DFT results

[PBEsol] orthorhombic Ag₂Cu₂In₃Sn (Pmm2): computed band gap = 0.00 eV
[PET-MAD-S 1.6+D3(BJ) (machine-learned potential)] monoclinic BiSbSe₂Te (P2/m): shear modulus (Hill average) = 18.55 GPa, Young's modulus (Hill average) = 47.39 GPa, Poisson's ratio (Hill average) = 0.277
[LDA] TiWC2 (R-3m), (11-20) surface, 4.5 Å film: density of states within about 0.2 eV of the Fermi level = 0.503 states/eV per atom
[PBEsol] trigonal Al₂AsP (P3m1), neutral Al antisite on the P site (site 1 of 2), 32-atom simulation cell, with respect to the elemental phases (remark: doubtful: it includes the strain energy of another functional's geometry): defect formation energy = 4.26 eV
[r²SCAN+D4] tetragonal HgS₄Zn₃ (P4̄m2), neutral missing Hg atom, biaxially strained by +1.2% in the (001) plane (ordered-cell indices), supercell of 32 atoms, chemical potentials of the pure elements: defect formation energy = 2.84 eV
[PBE+D3] β-Si3N4 (P63/m), Al substituting for Si, 1 in 12 (remark: doubtful: the moment doesn't fit the electron count, so bands are partly filled on this k-mesh): net spin moment of the cell = 0.777 μB, largest spin moment on one atom = 0.170 μB
[PBEsol] orthorhombic CoFe₂ (Fmmm), (010)-oriented surface, t_film = 4.0 Å: work function = 4.92 eV
[PBE] rhombohedral indium sesquioxide, (0001)-oriented surface, t_film = 7.4 Å: ionization potential = 6.55 eV [experiment: In2O3 (Ia-3): ionisation energy = 8.15 eV]
[LAK] tetragonal NaC (disodium acetylide) (I4₁/acd), (110)-oriented surface, t_film = 7.1 Å: electron affinity = 1.52 eV
[LDA] CdI2-type iron dibromide (P3̄m1), two-dimensional (2D) nanosheet, thickness 1 layer: density of states within about 0.2 eV of the Fermi level = 1.249 states/eV per atom, spin polarisation near the Fermi level = -100 %, largest spin moment on one atom = 3.331 μB
[AM05] Pb3ZrTi2O9 (Pmm2), neutral Ti vacancy, 30-atom cell: computed widest gap near the Fermi level = 1.319 eV, computed gap between filled and empty levels = 0.618 eV
[PBEsol] rhombohedral AlAsInSb (R3m), (112̄0)-oriented surface, t_film = 7.8 Å: surface energy = 0.44 J/m²
[r2SCAN] monoclinic CN₅Ta₄W₂ (Pm), substitutional S impurity at the N site (site 5 of 5), 1 out of 10: density of states within about 0.4 eV of the Fermi level = 0.306 states/eV per atom
[PET-OMat-S (machine-learned potential)] Heusler MnNi₂Sn (Fm3̄m), (110)-oriented surface, t_film = 4.2 Å: surface energy = 1.25 J/m²
[PBEsol] L12 LuPd₃, substitutional Ti impurity at the Lu site, 25% Ti-doped: lattice constant a = 3.980 Å, mean distance from the doped site to its 12 nearest neighbours = 2.763 Å, change in volume per atom = -2.839 %
[MS2] trigonal C₃Si₂Sn (P3m1), neutral missing Si atom (site 2 of 2), 24-atom simulation cell, with respect to the elemental phases (remark: doubtful: it includes the strain energy of another functional's geometry): defect formation energy = 6.27 eV